{"formula": "nitronium nitrate (dinitrogen pentoxide)", "sg": "P6_3/mmc", "xc": "r²SCAN+rVV10", "N 2p orbital occupancy per atom": 2.0, "band center ε_2p − E_VBM of occupied N states [eV]": -9.99, "O 2p orbital occupancy per atom": 4.1, "band center ε_2p − E_VBM of occupied O states [eV]": -4.79}
{"formula": "La2IrZn7", "sg": "P-4m2", "xc": "DFT-r2SCAN", "Zn 3d orbital occupancy per atom": 10, "occupied Zn 3d band center relative to the Fermi level [eV]": -7.34}
{"formula": "Fr3H2F", "sg": "Immm", "xc": "r²SCAN+rVV10", "H 1s orbital occupancy per atom": 1.6, "band center ε_1s − E_VBM of occupied H states [eV]": -0.61, "F 2p orbital occupancy per atom": 5.8, "band center ε_2p − E_VBM of occupied F states [eV]": -3.37}
{"formula": "C16H16BrNO3", "sg": "P-1", "xc": "r²SCAN+rVV10", "C 2p orbital occupancy per atom": 2.7, "band center ε_2p − E_VBM of occupied C states [eV]": -5.23, "H 1s orbital occupancy per atom": 0.7, "band center ε_1s − E_VBM of occupied H states [eV]": -5.61, "O 2p orbital occupancy per atom": 4.2, "band center ε_2p − E_VBM of occupied O states [eV]": -4.46}
{"formula": "CsRbAs", "sg": "Pmma", "xc": "r²SCAN+rVV10", "Cs 5p orbital occupancy per atom": 6.0, "occupied Cs 5p band center relative to the Fermi level [eV]": -9.90, "Rb 4p orbital occupancy per atom": 6.0, "occupied Rb 4p band center relative to the Fermi level [eV]": -12.79, "As 4s orbital occupancy per atom": 1.8, "occupied As 4s band center relative to the Fermi level [eV]": -9.46}
{"formula": "Ba2PbAsP", "sg": "P2_1/m", "xc": "r²SCAN+rVV10", "Ba 5p orbital occupancy per atom": 6.0, "band center ε_5p − E_VBM of occupied Ba states [eV]": -13.55, "Pb 6s orbital occupancy per atom": 1.8, "band center ε_6s − E_VBM of occupied Pb states [eV]": -8.21, "Pb 6p orbital occupancy per atom": 2.3, "As 4s orbital occupancy per atom": 1.8}
{"formula": "PuBr2", "sg": "P-3m1", "xc": "r²SCAN+rVV10", "Pu 6d orbital occupancy per atom": 1.9, "Pu 5f orbital occupancy per atom": 5.7, "occupied Pu 5f band center relative to the Fermi level [eV]": -1.16, "Br 4p orbital occupancy per atom": 5.1, "occupied Br 4p band center relative to the Fermi level [eV]": -4.84}
{"formula": "CoNiGa2", "sg": "Cmcm", "xc": "DFT-r2SCAN", "Ga 4p orbital occupancy per atom": 2.4, "occupied Ga 4p band center relative to the Fermi level [eV]": -4.80}
{"formula": "C26H30N12O8", "sg": "P-1", "xc": "r²SCAN+rVV10", "N 2p orbital occupancy per atom": 3.7, "band center ε_2p − E_VBM of occupied N states [eV]": -4.41}
{"formula": "C12H8Ag2FeN8", "sg": "C2/c", "xc": "r²SCAN+rVV10", "N 2p orbital occupancy per atom": 3.4, "band center ε_2p − E_VBM of occupied N states [eV]": -5.04, "H 1s orbital occupancy per atom": 0.6, "band center ε_1s − E_VBM of occupied H states [eV]": -7.09}
{"formula": "C10H5ClO3", "sg": "P-1", "xc": "r²SCAN+rVV10", "C 2p orbital occupancy per atom": 2.6, "band center ε_2p − E_VBM of occupied C states [eV]": -5.30, "H 1s orbital occupancy per atom": 0.7, "band center ε_1s − E_VBM of occupied H states [eV]": -6.06, "O 2p orbital occupancy per atom": 4.4, "band center ε_2p − E_VBM of occupied O states [eV]": -3.86}
{"formula": "U2Rh2In", "sg": "P4/mbm", "xc": "DFT-r2SCAN", "U 6d orbital occupancy per atom": 2.7, "occupied U 6d band center relative to the Fermi level [eV]": -2.77, "U 5f orbital occupancy per atom": 2.9, "occupied U 5f band center relative to the Fermi level [eV]": -0.81, "Rh 4d orbital occupancy per atom": 8.2, "occupied Rh 4d band center relative to the Fermi level [eV]": -3.00}
{"formula": "Sr12Ag6In", "sg": "Im-3", "xc": "DFT-r2SCAN", "Ag 4d orbital occupancy per atom": 9.9, "occupied Ag 4d band center relative to the Fermi level [eV]": -5.07, "In 5s orbital occupancy per atom": 1.7, "occupied In 5s band center relative to the Fermi level [eV]": -4.79, "In 5p orbital occupancy per atom": 3.7, "occupied In 5p band center relative to the Fermi level [eV]": -0.79}
{"formula": "Ag7Zn2GaSn2", "sg": "Cmmm", "xc": "DFT-r2SCAN", "Ag 4d orbital occupancy per atom": 9.8, "occupied Ag 4d band center relative to the Fermi level [eV]": -5.08, "Zn 3d orbital occupancy per atom": 10, "occupied Zn 3d band center relative to the Fermi level [eV]": -7.71, "Ga 4s orbital occupancy per atom": 1.5, "occupied Ga 4s band center relative to the Fermi level [eV]": -6.23}
{"formula": "RbNa(NH2)2", "sg": "Pnma", "xc": "r²SCAN+rVV10", "Rb 4p orbital occupancy per atom": 6.0, "band center ε_4p − E_VBM of occupied Rb states [eV]": -10.63, "N 2p orbital occupancy per atom": 4.5, "band center ε_2p − E_VBM of occupied N states [eV]": -2.47, "H 1s orbital occupancy per atom": 0.4, "band center ε_1s − E_VBM of occupied H states [eV]": -5.60}
{"formula": "Fr2AgI5", "sg": "Fmmm", "xc": "r²SCAN+rVV10", "Ag 4d orbital occupancy per atom": 9.9, "band center ε_4d − E_VBM of occupied Ag states [eV]": -3.12, "I 5p orbital occupancy per atom": 5.4, "band center ε_5p − E_VBM of occupied I states [eV]": -1.67}